a hole in MgO at strains of +1% and +1% by VASP (tuned hybrid, single points) => optical trap energy 1.89 eV